At the r2SCAN level, the (110) face of Gd2ThSiO4N2 (Cmc21, No. 36) shows a surface energy per unit area of 1.22 J/m2.

According to r2SCAN, the (311) face of Na4Cu2Te2S (Cmcm, No. 63) has a surface energy per unit area of 0.14 J/m2.